compound & space group & system & method & result \\
\hline
rhombohedral ScLuY2O6 & No. 146 & ordered, space group R3, 23% unlike pairs & SevenNet-l3i5 (machine-learned potential) & energy relative to the R3 order with 100% unlike pairs 15.07 meV/atom \\
ZrSSe & - & isolated sheet & DFT (r2SCAN) & ionization energy 6.3 eV \\